Crystal	Space group	System	Theory	Remark	Result
TiO2 (titanium(IV) oxide)	P-3m1	-	r2SCAN	-	total magnetic moment per atom 0.00 μB per atom
K47Mg8Cd2I63	Pmm2	-	r²SCAN+rVV10	-	calculated bandgap 0.67 eV
Tl23Cd(P2O7)6	R3	-	r2SCAN	-	crystal density 7.41 g/cm^3; energy above the lowest-energy combination of other phases 27 meV atom⁻¹; atomization energy per atom 4.45 eV/atom
MgCrB4	Immm	-	r2SCAN	-	G-modulus 182 GPa; elastic modulus (E) 404 GPa
Mn2RuIr3(001)	P4/mmm	-	r2SCAN	-	E_surf 2.76 J/m²
Er4SbAs3	Pm-3m	H in an interstitial position	r²SCAN+rVV10	in a cell of 8 atoms	E_bind (single H interstitial) -1.07 eV; V(host + one H atom) − V(host) 1.5 Å³
Al2SiO(11-26)	R-3m	-	r2SCAN	-	E_surf 0.47 J/m²
Na2Ca(O2)2	C2/c	-	r2SCAN	-	bulk modulus K 51 GPa
Zn4Ga4Ti4Sn5SiO30	Amm2	-	r²SCANh	-	calculated lowest direct bandgap 3.84 eV; crystal density 5.36 g/cm^3
K2SnO3 (potassium metastannate)	Pnma	-	the study of doping limits (r²SCAN, against HSE06's band edges)	-	E_pin(p-type) − E_VBM 0.49 eV; n-type doping limit below the conduction band minimum -0.45 eV
ThMgCu4	F-43m	-	r2SCAN	-	G-modulus 41.9 GPa; elastic modulus (E) 111 GPa
Ta2Sn2C	P-3m1	-	r2SCAN	-	crystal density 10.68 g/cm^3; energy above the lowest-energy combination of other phases 198 meV atom⁻¹; atomization energy per atom 6.23 eV/atom; N(E_F) 0.46 per eV per atom